Crystal, Space group, System, Functional, Remark, Result
beta-Si3N4, P63/m, "S substituting for N (site 1 of 2), 1 in 24", DFT-PBE, -, net spin magnetic moment per cell 1 μ_B; largest single-site spin moment (m_max) 0.039 μ_B
γ-WO3, -, "neutral O vacancy (site 1 of 6), 32-atom cell", DFT-r2SCAN, doubtful, net spin magnetic moment per cell 0.300 μ_B; largest single-site spin moment (m_max) 0.037 μ_B
ordered Ga0.5Al1.5O3, Cm, "N replacing O (site 1 of 6), 1 in 18", DFT-PBEsol, -, net spin magnetic moment per cell 1 μ_B; largest single-site spin moment (m_max) 0.563 μ_B
ordered W0.25Mo0.75S2, Pmm2, "Fe replacing Mo (site 3 of 3), 1 in 6", PBE+D3(BJ), -, net spin magnetic moment per cell 2.003 μ_B; largest single-site spin moment (m_max) 1.758 μ_B
In3Al2P5, Imm2, "neutral Al vacancy, 30-atom cell", PBE+D3, "doubtful: the moment doesn't fit the electron count, so bands are partly filled on this k-mesh", net spin magnetic moment per cell 1.338 μ_B; largest single-site spin moment (m_max) 0.380 μ_B
ordered Ge0.5Sn0.25Si0.25O2, Immm, "neutral Ge vacancy, 36-atom cell", DFT-PBEsol, -, net spin magnetic moment per cell 3.916 μ_B; largest single-site spin moment (m_max) 0.485 μ_B
NaSrIn3P4, P-43m, "neutral In vacancy, 36-atom cell", DFT-PBE, -, net spin magnetic moment per cell 3.001 μ_B; largest single-site spin moment (m_max) 0.192 μ_B
ordered Cd0.5Hg0.5CaS2, P3m1, "P replacing S (next to 1 Ca and 3 Cd), 25% P", DFT-PBE, doubtful, net spin magnetic moment per cell 0.184 μ_B; largest single-site spin moment (m_max) 0.094 μ_B
Ga-jadeite (NaGaSi2O6), -, "Sb replacing Si, 25% Sb", PBEsol+D3(BJ), -, net spin magnetic moment per cell 0.944 μ_B; largest single-site spin moment (m_max) 0.188 μ_B
sulvanite-type Cu3TaS4, -, "Co replacing Cu, 1 in 12", AM05, -, net spin magnetic moment per cell 2 μ_B; largest single-site spin moment (m_max) 1.520 μ_B
ordered Sn0.5GeSi1.5N4, C2, "neutral Ge vacancy, 28-atom cell", DFT-PBE, -, net spin magnetic moment per cell 4 μ_B; largest single-site spin moment (m_max) 0.506 μ_B
TiSiO4, Cmmm, "Ag replacing Si, 1 in 4", r2SCANh, doubtful, net spin magnetic moment per cell 0.000 μ_B; largest single-site spin moment (m_max) 0.000 μ_B
MgGeN2, R3m, "C replacing N (next to 3 Ge and 1 Mg), 1 in 14", DFT-PBE, -, net spin magnetic moment per cell 1 μ_B; largest single-site spin moment (m_max) 0.111 μ_B
ordered GaSe0.75S0.25, -, "Cd replacing Ga (site 4 of 4) in a sheet, 1 in 16", DFT-PBEsol, -, net spin magnetic moment per cell 1 μ_B; largest single-site spin moment (m_max) 0.096 μ_B
ordered Ge0.625Si0.375, P3m1, "P replacing Si (site 1 of 6), 1 in 18", DFT-PBEsol, doubtful, net spin magnetic moment per cell 0.299 μ_B; largest single-site spin moment (m_max) 0.018 μ_B
Na3AlP2, Ibam, "Te substituting for P, 6.25% Te", DFT-PBEsol, "doubtful: the moment doesn't fit the electron count, so bands are partly filled on this k-mesh", net spin magnetic moment per cell 0.501 μ_B; largest single-site spin moment (m_max) 0.023 μ_B
GaAl5N6, Cm, "neutral Al vacancy (site 4 of 5), 36-atom cell", DFT-PBE, -, net spin magnetic moment per cell 3.001 μ_B; largest single-site spin moment (m_max) 0.425 μ_B
CdCl2, C2/m, "In replacing Cd, 1 in 12", PBEsol+D3(BJ), -, net spin magnetic moment per cell 0.999 μ_B; largest single-site spin moment (m_max) 0.273 μ_B
cubic perovskite KMgF3, -, "neutral Mg vacancy, 40-atom cell", PW91, -, net spin magnetic moment per cell 1.986 μ_B; largest single-site spin moment (m_max) 0.238 μ_B
MgGeO3, Cm, "Ga replacing Ge (6-fold site), 25% Ga", BLYP+D3(BJ), -, net spin magnetic moment per cell 1 μ_B
MnZnO2, P1, "neutral Zn vacancy (site 2 of 2), 32-atom cell", revPBE, "doubtful: the moment doesn't fit the electron count, so bands are partly filled on this k-mesh", net spin magnetic moment per cell 1.385 μ_B; largest single-site spin moment (m_max) 4.344 μ_B
In2AlGaS6, R3, "Pb substituting for In (site 1 of 2), 1 in 6", DFT-PBE, doubtful, net spin magnetic moment per cell 0.118 μ_B; largest single-site spin moment (m_max) 0.016 μ_B
La2GaAlO6, I4/m, "Zr substituting for La, 1 in 8", DFT-PBEsol, -, net spin magnetic moment per cell 0.925 μ_B; largest single-site spin moment (m_max) 0.501 μ_B
ordered Ge1.5Si1.5N4, Imm2, "neutral N vacancy (site 3 of 4), 28-atom cell", DFT-PBE, doubtful, net spin magnetic moment per cell 0.374 μ_B; largest single-site spin moment (m_max) 0.065 μ_B
GaAl3N4, R-3m, "neutral N vacancy (next to 6 Al), 32-atom cell", DFT-PBE, doubtful, net spin magnetic moment per cell 0.278 μ_B; largest single-site spin moment (m_max) 0.010 μ_B
Cd5S3Se2, R3m, "Cl substituting for S (site 1 of 3), 16.7% Cl", DFT-PBEsol, doubtful, net spin magnetic moment per cell 0.167 μ_B; largest single-site spin moment (m_max) 0.038 μ_B
TiO2, P6222, "Br substituting for O, 5.56% Br", DFT-PBEsol, -, net spin magnetic moment per cell 0.926 μ_B; largest single-site spin moment (m_max) 0.255 μ_B
Na2CrO4, Cmcm, "N replacing O (3-fold site), 12.5% N", DFT-PBEsol, -, net spin magnetic moment per cell 1 μ_B; largest single-site spin moment (m_max) 0.462 μ_B
cadmoselite (CdSe), -, "neutral Cd vacancy, 36-atom cell", DFT-PBEsol, doubtful, net spin magnetic moment per cell 0.489 μ_B; largest single-site spin moment (m_max) 0.055 μ_B
ZnSiO3, P-1, "neutral Zn vacancy, 30-atom cell", DFT-PBEsol, "doubtful: the moment doesn't fit the electron count, so bands are partly filled on this k-mesh", net spin magnetic moment per cell 1.169 μ_B; largest single-site spin moment (m_max) 0.151 μ_B
ordered AlP0.75As0.25, R3m, "neutral As vacancy, 32-atom cell", DFT (LDA), doubtful, net spin magnetic moment per cell 0.006 μ_B; largest single-site spin moment (m_max) 0.001 μ_B
CrOCl, Pmmn, "neutral interstitial O, 24-atom cell", r2SCAN+rVV10, -, net spin magnetic moment per cell 24 μ_B; largest single-site spin moment (m_max) 2.919 μ_B